Calculated properties

| crystal | space group | functional | result |
|---|---|---|---|
| orthorhombic Ag4F2Se | Fdd2, no. 43 | DFT (r2SCAN) | absorptive part of the interband relative permittivity at 0.5 eV 3.1; absorptive part of the interband relative permittivity at 0.75 eV 3.0; absorptive part of the interband relative permittivity at 1 eV 3.3; absorptive part of the interband relative permittivity at 1.25 eV 3.5; absorptive part of the interband relative permittivity at 1.5 eV 3.8; absorptive part of the interband relative permittivity at 2 eV 5.5 |
| Y3Al4Sn2 | C2/m | DFT (r2SCAN) | absorptive part of the interband relative permittivity at 3 eV 15; absorptive part of the interband relative permittivity at 5 eV 7.6 |
| NiAs-type TiSe | P63/mmc | DFT (r2SCAN) | absorptive part of the interband relative permittivity at 3 eV 6.6; absorptive part of the interband relative permittivity at 5 eV 6.3 |
| CrRhGa2 | Fm-3m | DFT (r2SCAN) | absorptive part of the interband relative permittivity at 3 eV 12; absorptive part of the interband relative permittivity at 5 eV 9.5 |
| trigonal ordered CaNi2Sn0.5Si0.5 | P-3m1, no. 164 | DFT (r2SCAN) | absorptive part of the interband relative permittivity at 3 eV 6.0; absorptive part of the interband relative permittivity at 5 eV 4.8 |
| orthorhombic GaHf2NZr | Cmcm, no. 63 | DFT (r2SCAN) | absorptive part of the interband relative permittivity at 3 eV 12; absorptive part of the interband relative permittivity at 5 eV 7.3 |
| Co2Se | Cmcm | r2SCAN+rVV10 | absorptive part of the interband relative permittivity at 3 eV 9.6; absorptive part of the interband relative permittivity at 5 eV 4.7 |
| orthorhombic GePt2Y | Cmcm, no. 63 | DFT (r2SCAN) | absorptive part of the interband relative permittivity at 3 eV 14; absorptive part of the interband relative permittivity at 5 eV 8.0 |
| CuBi2 | C2/m | r2SCAN+rVV10 | absorptive part of the interband relative permittivity at 3 eV 14; absorptive part of the interband relative permittivity at 5 eV 6.1 |
| tetragonal AgCoZr2 | P4/mmm, no. 123 | DFT (r2SCAN) | absorptive part of the interband relative permittivity at 0.5 eV 98; absorptive part of the interband relative permittivity at 0.75 eV 70; absorptive part of the interband relative permittivity at 1 eV 41; absorptive part of the interband relative permittivity at 1.25 eV 22; absorptive part of the interband relative permittivity at 1.5 eV 17; absorptive part of the interband relative permittivity at 2 eV 15 |
| monoclinic NbNiPTa | P21/m, no. 11 | DFT (r2SCAN) | absorptive part of the interband relative permittivity at 3 eV 18; absorptive part of the interband relative permittivity at 5 eV 12 |
| cubic InMgRh2 | Fm-3m, no. 225 | DFT (r2SCAN) | absorptive part of the interband relative permittivity at 0.5 eV 15; absorptive part of the interband relative permittivity at 0.75 eV 18; absorptive part of the interband relative permittivity at 1 eV 18; absorptive part of the interband relative permittivity at 1.25 eV 19; absorptive part of the interband relative permittivity at 1.5 eV 20; absorptive part of the interband relative permittivity at 2 eV 17 |
| orthorhombic Sn2Y | Cmcm, no. 63 | DFT (r2SCAN) | absorptive part of the interband relative permittivity at 3 eV 14; absorptive part of the interband relative permittivity at 5 eV 7.7 |
| monoclinic In2La3Pd4 | C2/m, no. 12 | DFT (r2SCAN) | absorptive part of the interband relative permittivity at 0.5 eV 78; absorptive part of the interband relative permittivity at 0.75 eV 44; absorptive part of the interband relative permittivity at 1 eV 32; absorptive part of the interband relative permittivity at 1.25 eV 24; absorptive part of the interband relative permittivity at 1.5 eV 19; absorptive part of the interband relative permittivity at 2 eV 13 |
| orthorhombic Ge2La3Sn2 | Immm, no. 71 | DFT (r2SCAN) | absorptive part of the interband relative permittivity at 3 eV 15; absorptive part of the interband relative permittivity at 5 eV 8.1 |
| cubic Cu3FeS4 | P-43m, no. 215 | DFT (r2SCAN) | absorptive part of the interband relative permittivity at 3 eV 6.2; absorptive part of the interband relative permittivity at 5 eV 2.6 |
| tetragonal NiPdPt2 | P4/mmm, no. 123 | DFT (r2SCAN) | absorptive part of the interband relative permittivity at 0.5 eV 127; absorptive part of the interband relative permittivity at 0.75 eV 79; absorptive part of the interband relative permittivity at 1 eV 46; absorptive part of the interband relative permittivity at 1.25 eV 32; absorptive part of the interband relative permittivity at 1.5 eV 28; absorptive part of the interband relative permittivity at 2 eV 20 |
| Mo5B3 | I4/mcm | DFT (r2SCAN) | absorptive part of the interband relative permittivity at 0.5 eV 122; absorptive part of the interband relative permittivity at 0.75 eV 83; absorptive part of the interband relative permittivity at 1 eV 52; absorptive part of the interband relative permittivity at 1.25 eV 34; absorptive part of the interband relative permittivity at 1.5 eV 23; absorptive part of the interband relative permittivity at 2 eV 17 |
| orthorhombic Ni3Rh3Ti2 | Pmmm, no. 47 | DFT (r2SCAN) | absorptive part of the interband relative permittivity at 3 eV 26; absorptive part of the interband relative permittivity at 5 eV 7.4 |
| tetragonal Cs2Hg2I4Sn | I4/mmm, no. 139 | r2SCAN+rVV10 | absorptive part of the interband relative permittivity at 0.5 eV 0.01; absorptive part of the interband relative permittivity at 0.75 eV 19; absorptive part of the interband relative permittivity at 1 eV 10; absorptive part of the interband relative permittivity at 1.25 eV 2.9; absorptive part of the interband relative permittivity at 1.5 eV 1.2; absorptive part of the interband relative permittivity at 2 eV 3.4 |
| PdGa12Al6 | R-3 | DFT (r2SCAN) | absorptive part of the interband relative permittivity at 0.5 eV 211; absorptive part of the interband relative permittivity at 0.75 eV 126; absorptive part of the interband relative permittivity at 1 eV 91; absorptive part of the interband relative permittivity at 1.25 eV 66; absorptive part of the interband relative permittivity at 1.5 eV 51; absorptive part of the interband relative permittivity at 2 eV 32 |
| tetragonal AuIn4Ir | P4/mmm, no. 123 | DFT (r2SCAN) | absorptive part of the interband relative permittivity at 0.5 eV 62; absorptive part of the interband relative permittivity at 0.75 eV 34; absorptive part of the interband relative permittivity at 1 eV 26; absorptive part of the interband relative permittivity at 1.25 eV 17; absorptive part of the interband relative permittivity at 1.5 eV 12; absorptive part of the interband relative permittivity at 2 eV 7.9 |
| trigonal GaGeLa | P3m1, no. 156 | DFT (r2SCAN) | absorptive part of the interband relative permittivity at 0.5 eV 62; absorptive part of the interband relative permittivity at 0.75 eV 42; absorptive part of the interband relative permittivity at 1 eV 29; absorptive part of the interband relative permittivity at 1.25 eV 25; absorptive part of the interband relative permittivity at 1.5 eV 22; absorptive part of the interband relative permittivity at 2 eV 18 |
| SrNiCu2 | R-3m | DFT (r2SCAN) | absorptive part of the interband relative permittivity at 0.5 eV 32; absorptive part of the interband relative permittivity at 0.75 eV 15; absorptive part of the interband relative permittivity at 1 eV 18; absorptive part of the interband relative permittivity at 1.25 eV 16; absorptive part of the interband relative permittivity at 1.5 eV 14; absorptive part of the interband relative permittivity at 2 eV 13 |